{"compound": "clean (110) surface of tantalum", "system": "surface Ta atom (bonded to H and 10 Ta; level with the adsorbate-free surface's top heavy atom; one of 2 alike) beside reacted AlMe2(OiPr) (split into C5H12AlO (on Ta) and H (on Ta)), 0.81 nm⁻² coverage", "method": "RPBE ΔSCF on r²SCAN+rVV10 geometries", "remark": "its lab check passed, but had no case like this; other products may be lower", "Ta 4f7/2 binding energy (referenced to the Fermi level, calibrated to one measured line) [eV]": 21.86, "ΔBE(Ta 4f7/2) vs. the substrate peak [eV]": 0.29}
{"compound": "pristine (010) facet of Pnma NiSi (smallest lattice constant b)", "system": "Ta atom (in C8H24N4Ta; bonded to 4 N, and to 2 Ni of the surface) of reacted Ta(NMe2)5 (split into C8H24N4Ta (on Ni and Si) and C2H6N (on Ni and Si)), 0.44 nm⁻² coverage", "method": "PBEsol ΔSCF on r²SCAN+rVV10 geometries", "remark": "its lab check passed, but had no case like this; the thin slab distorts; the surface is metastable, as it has a lower form; its calibration, in a metal, may not carry over; other products may be lower; less sure for a transition metal in a compound", "Ta 4f7/2 binding energy (referenced to the Fermi level, calibrated to one measured line) [eV]": 23.98}
{"compound": "bare cubic TaN(100), distorted", "system": "surface Ta atom (bonded to 5 N, and to C of the adsorbate; 2.6 Å below the adsorbate-free surface's top heavy atom) beside reacted CF (split into C (on N and Ta) and F (on Ta)), coverage 0.65 per nm²", "method": "r²SCAN ΔSCF on r²SCAN+rVV10 geometries", "remark": "its lab check passed, but had no case like this; the thin slab distorts; the surface is metastable, as it has a lower form; the slab is probably too thin, so it may be 0.4 eV off; its calibration, in a metal, may not carry over; other products may be lower", "Ta 4f7/2 binding energy (referenced to the Fermi level, calibrated to one measured line) [eV]": 23.43}